cubic boron nitride, Be_B-H_i complex, charge 0, Cs symmetry, atom: the defect's Be, with 1 H and 3 N as neighbours | r2SCAN meta-GGA | on-site force constant along the stiffest axis (all other atoms fixed): 33.7 eV/Å² | on-site IFC (intermediate axis, other atoms fixed): 29.0 eV/Å² | lowest eigenvalue of the single-atom Hessian (all other atoms frozen): 9.92 eV/Å²
interstitial Be atom in organosilicate glass (SiCOH) with 25% CH2 bridges, q = +1 e, Fermi level in mid-gap, arithmetic mean over the global-minimum sites of the cells | PBEsol on r2SCAN geometries (remark: not checked against measurements; the glass is a bond-switching model) | incorporation energy with respect to bulk Be: 2.17 eV | solution energy relative to a free beryllium atom: -1.81 eV